First-principles data

When LiNi3Si (space group Cmcm, orthorhombic) is calculated with DFT-r2SCAN, the colour CIELAB (L*) is 78, the colour CIELAB (a*) is 0.00, the colour CIELAB (b*) is 6 and the colour CIELAB (C*) is 6.